Computed values

1. LiF (100) surface, ligand transfer F* + NbCl5 → Cl* + NbFCl4, which hands Cl to a top Li atom (originally bonded to 5 F), 1.18 nm² cell: r2SCAN+rVV10 d_Cl-Li (new bond, product) 2.37 angstrom
2. wurtzite gallium nitride, pair made of interstitial Be and a Fe atom occupying a Ga lattice site, charge +1, Cs symmetry, local vibrational mode: the 3rd highest of 7, in a phonon gap: r2SCAN (remark: its lab check passed, but had no case like this) harmonic frequency 507 cm⁻¹
3. BP:Mg (F-43m, [Mg] = 1.3×10²¹ cm⁻³, 3.12% of the B sublattice), periodic array of neutral dopants, at the undoped r2SCAN lattice, no spin-orbit coupling: HSE06 on r2SCAN geometries (remark: not checked against measurements) calculated bandgap of the undoped material 1.961 eV
4. one Ne atom on free-standing pristine monolayer 1H-MoTe2: rev-vdW-DF2 on r2SCAN+rVV10 geometries (remark: r2SCAN+rVV10 missed its lab check on the few such cases measured; partly strain, at r2SCAN+rVV10's lattice constant) ΔETS for permeation (vs. free gas) 5.42 eV, permeation barrier from the physisorbed state 5.45 eV, barrier Eb from the well in the pore to the highest-energy point of the transit 0.39 eV
5. amorphous phase of La2Si2O7, reaction La-O + H2S → La-SH + H-O of one molecule with one La-O bond, at one 2.64 Å bond picked for a low transition state and for a low product, with the attacked La bonded to 9 O, and the leaving O to 3 La at angles of 95° and 138° to the bond: PBE0-D3(BJ) on r2SCAN+rVV10 geometries (remark: not checked against measurements; a learned potential made the glass; other bonds change too; the search is unsure in glasses with a metal) initial-state energy (molecule next to the bond) referenced to the free gas and the bare glass -0.73 eV
6. the reaction HCO* → CO* + H* on Ir(100): optB88-vdW//rev-vdW-DF2 (remark: not checked against measurements) energy of reaction with all species adsorbed separately -0.91 eV
7. otherwise hydrogen-covered silicon (111) face, band of the Si-H stretch of SiH bonded to three Si (2 modes per cell) beside the reacting site before the step B2H6(g) → BH3* + BH3(g) (at two neighbouring top atoms (bare Si and bare Si)), 1.2 nm² cell: PBEsol ω_harm (intensity-weighted mean) 2090 cm⁻¹
8. parallel bilayer of ZnBr2 in the CdI2 structure on PtSe2, stacking AbC–BcA, sites lettered from the bottom, anions in capitals, strained to a common lattice: optB86b-vdW (remark: not checked against measurements; sensitive to the choice of valence shells) stacking energy relative to AbC AbC -0.98 meV per unit cell, d_int (distance between the layers' facing atomic planes) 3.165 angstrom
9. (Na, Nb) co-substituted perovskite BaTiO3 (2 Na on Ba sites and 2 Nb on Ti sites per 8 formula units), one quasi-random cell, stress-free, space group Cm, pseudocubic axes a ≤ b ≤ c, single domain at 0 K and fixed strain: PBEsol (remark: the same calculation in r2SCAN+rVV10 missed its lab check; the cell is polar, so this may be a frozen ferroelectric's response) average static dielectric constant 101, static dielectric constant along a 132, b-axis static k value 132, εc(0) 39.9
10. c-boron phosphide, interstitial Au: r2SCAN with HSE06 band edges (remark: a lower state may be missing; not converged with the cell's size; spin-orbit coupling matters here, and is left out; less sure for a partly filled d or f shell) (0/−) thermodynamic transition level above the valence band edge 1.71 eV, (0/−) thermodynamic transition level below the conduction band edge 0.25 eV
11. Y:ZrO2 in the antipolar Pbca phase, 12.5 cation% Y, with compensating V_O on 3.12% of O sites, clamped to the polar phase's (111) plane at +2% biaxial strain, in its own lowest orientation, one quasi-random Zr28Y4O62 cell: HSE06 on r2SCAN+rVV10 geometries (remark: not checked against measurements; the polar phase is strongly distorted; a more distorted form of the stress-free polar phase is lower) relative energy (polar Pca2_1 film = 0) -21.0 meV per formula unit
12. ruthenium (P63/mmc), Ti-F complex (substitutional Ti and off-center substitutional F on two Ru sites), 96-site supercell, 3.44 Å apart, on lattice sites 3.79 Å apart, sharing 2 host neighbours, F beside 3 Ru: PBEsol on rescaled r2SCAN geometries (remark: the same calculation in r2SCAN missed its lab check on indium's pairs in Cu and Ag; may include binding to the vacancy beside F; the interaction reaches far, so further shells and periodic images may matter) binding energy Eb (positive values indicate an attractive interaction) -0.052 eV
13. hydroxylated wurtzite ZnO(10-10), with 3.0 terminal OH, 3.0 bridging OH and 3.0 H2O per nm², reaction O-H* + Si2Cl6 → O-Si(SiCl3)Cl2* + HCl (first ligand exchange; SiCl3 = trichlorosilyl), 1.34 nm² cell: transition-state theory on rev-vdW-DF2//r2SCAN+rVV10 (remark: r2SCAN+rVV10 missed its lab check on barriers; a barrierless path may exist; a lower path may exist) log10 of the gas-surface reaction rate in s⁻¹ per free site at a reactant gas pressure of 1 Torr and 100 °C 0.9, log10 of the gas-surface reaction rate in s⁻¹ per free site at a reactant gas pressure of 1 Torr and 200 °C 0.7, log10 of the gas-surface reaction rate in s⁻¹ per free site at a reactant gas pressure of 1 Torr and 300 °C 0.6, log10 of the gas-surface reaction rate in s⁻¹ per free site at a reactant gas pressure of 1 Torr and 400 °C 0.6
14. a bilayer of HfSSe (S-Hf-Se from the bottom) on ZrS2 sliding from AbC AcB to AbC BaC stacking, sites lettered from the bottom, anions in capitals, strained to a common lattice: HSE06-D3(BJ) on r2SCAN+rVV10 geometries (remark: not checked against measurements) shift in the vacuum electrostatic potential step, Δ(V_above − V_below) -28.3 mV, switchable 2D polarisation (half the magnitude of the change in vertical dipole per unit area) 0.125 pC/m
15. 4H-SiC (P63mc), C on Si's site next to N on C's site, 4H polytype, charge 0, spin 1/2, on the hexagonal site of C and the quasi-cubic site of Si, about Cs symmetry, nucleus: Si with 4 C at 1.88 to 1.94 Å, 3.05 Å from the atom with the most spin, mean of 2 alike: r2SCAN on HSE06 geometries (remark: the isotropic part lacks core polarization) isotropic ²⁹Si hyperfine parameter A_iso -21.4 MHz, anisotropic ²⁹Si hyperfine constant b (A∥ = a + 2b) -2.07 MHz
16. Si2Cl6* → SiCl2SiCl3* + Cl* on Co-precovered Co/Si-terminated CoSi(100) (20.5 Co/nm²), 1.17 nm² cell: rev-vdW-DF2 (remark: this method missed its lab check on clean surfaces' barriers; it may split as it lands; further bonds break past the saddle) ETS − EIS, with the adsorbed reactant as initial state 0.12 eV
17. bare monoclinic HfO2(-111), C atom (in C3H7O; bonded to 3 H and C; one of 2 alike) of the adsorbed product of the step Ti(OiPr)4 → Ti(OiPr)3* + OiPr*, coverage 0.76 per nm²: r2SCAN+rVV10 (remark: the product may have lower forms) d_C-H 1.09 angstrom, C–C bond length 1.52 angstrom, height h above the top non-H atom of the adsorbate-free slab 2.6 angstrom
18. SiHCl3 adsorbed on Ni-terminated δ-Ni2Si(100) (axes b < a < c) precovered with 22.9 Ni per nm², 1.05 nm² cell: optB88-vdW//rev-vdW-DF2 (remark: the same calculation in rev-vdW-DF2 missed its lab check on clean surfaces; an adsorbed state may be short-lived; it may split as it lands; it binds differently on the clean surface) adsorption energy relative to that on the clean surface (positive = destabilized) 0.48 eV
19. amorphous gallium zinc oxide with an atomic Ga:Zn ratio of 1:5, O atom (bonded to 2 Ga and 1 Zn; 2.96 Å from the defect) at an O vacancy with one H 2.8 Å away (charge -1; as H on metal; the missing O was bonded to 1 Ga and 2 Zn; the metals nearest to the vacant site are Zn at 1.5 Å, Ga at 1.6 Å, Zn at 1.9 Å, Zn at 3.2 Å and Zn at 3.5 Å): r2SCAN (remark: not checked against measurements; a learned potential made the glass; metals trap two of the electrons, and in HSE06 such forms are almost never as stable as charge +1; without the cell's charged background, about 0.2 eV higher per unit of positive charge; with the core hole its sign may differ) O 1s binding energy shift in the initial-state approximation, relative to the O mean in the pristine film 0.17 eV, change in the atom's initial-state O 1s binding energy on introducing the defect 0.04 eV
20. MgF2 (110) surface, reaction Mg(dmae)* + F* + Hdmae(g) → Mg(dmae)2* + HF(g) (dmae = 2-dimethylaminoethoxide) at a top Mg atom (originally bonded to 5 F), 1.58 nm² cell: RPBE//r2SCAN+rVV10 (remark: not checked against measurements; a state may be metastable) ΔE_rxn for the ligand-uptake step 1.60 eV
21. reaction Ti(N(CH3)2)3Cp(g) + 3/2 (CH3)2NNH2(g) → TiN(s) + CpH(g) + 3/2 HN(CH3)2(g) + 3 CH3NCH2(g) + H2(g) + 1/2 NH3(g): rev-vdW-DF2 (remark: this method missed its lab check, putting depositions too far uphill) ZPE-uncorrected reaction energy (electronic energies only) 0.73 eV, ΔG_rxn (200 °C, each gas at 1 bar) -3.09 eV, ΔG_rxn (300 °C, each gas at 1 bar) -3.77 eV, ΔG_rxn (400 °C, each gas at 1 bar) -4.45 eV
22. N_O defect near the interface between amorphous HfO2 and the amorphous In3GaZn2O8 beneath it, 2.6 Å into the amorphous In3GaZn2O8 from interface 1, at a site bonded to 3 In + 1 Zn: HSE06 (remark: one site in one model) net spin polarization N↑ − N↓ in charge state -1 0.00 Bohr magnetons, nearest-neighbour distance of the N atom (N–Zn), q = -1 1.904 angstrom, intrinsic atomic orbital (IAO) partial charge of N in charge state -1 -1.16 e
23. gaseous YCl3(SMe2), name: trichloro(dimethyl sulfide)yttrium: binary-encounter-Bethe (BEB) theory on G0W0 levels//ωB97X-D3(BJ) (remark: not checked against measurements) electron-impact TICS at 12 eV 0.591 Å², electron-impact TICS at 15 eV 4.13 Å², electron-impact TICS at 20 eV 9.98 Å², electron-impact TICS at 30 eV 17.7 Å², electron-impact TICS at 50 eV 23.6 Å², electron-impact TICS at 70 eV 24.5 Å²
24. clean (10-10)-oriented AlN surface, N atom (in C2H6N; bonded to 2 C, and to Al of the surface) of the adsorbed product of the step Ti(NMe2)4 → Ti(NMe2)3* + NMe2*, coverage 1.08 per nm²: r2SCAN ΔSCF on r2SCAN+rVV10 geometries (remark: its lab check passed, but had no case like this; the product may have lower forms) BE(N 1s) relative to E_vac of the surface prior to adsorption (single-line experimental calibration) 402.55 eV, ΔEB(N 1s) relative to the substrate line 1.44 eV, initial-state contribution to the N 1s core-level shift relative to the substrate peak 0.93 eV, final-state contribution to the N 1s core-level shift relative to the substrate peak 0.51 eV